Simulation summary

With GGA-PBEsol, we obtain for a neutral indium vacancy defect (v_{In}) (5-fold site) in In6Mg2Sr [Immm] (simulation box of 36 atoms) (remark: doubtful: a label or description may not fit the structure that was computed) a density of states within about 0.4 eV of the Fermi level of 0.400 states/eV per atom.
With TM, we obtain for a neutral Co vacancy in Sc2CoGa [Fm-3m] (32-atom cell) (remark: not the ground state) a density of states within about 0.4 eV of the Fermi level of 0.573 states/eV per atom, a spin polarisation near the Fermi level of 10.00 %, a net spin moment of the cell of 7.374 μB and a largest spin moment on one atom of 1.531 μB.
Calculations on hafnium-site zirconium (Zr_{Hf}) in AlInTiHf [P4mm] (substituted fraction x = 1/8) with GGA-PBEsol yield a density of states within about 0.4 eV of the Fermi level of 0.756 states/eV per atom.
Calculations on Al3SrSi [I4mm] with r2SCAN+SOC yield a density of states within about 0.4 eV of the Fermi level of 0.370 states/eV per atom.
With HSE, we obtain for Mg3In [P63/mmc] a density of states within about 0.4 eV of the Fermi level of 0.394 states/eV per atom.
With GGA-PBEsol, we obtain for Ru4Zr3Mg [C2/m] a density of states within about 0.4 eV of the Fermi level of 0.518 states/eV per atom.
With HISS, we obtain for iridium-site nickel (Ni_{Ir}) in PdIrLa2 [Fm-3m] (substituted fraction x = 1/8) a density of states within about 0.4 eV of the Fermi level of 0.484 states/eV per atom.
Calculations on RuNb2Ta2 [C2/m] with GGA-PBEsol yield a density of states within about 0.4 eV of the Fermi level of 0.624 states/eV per atom and an energy of mixing from Nb4Ru and Ta4Ru in the R-3m structure of -39.31 meV/atom.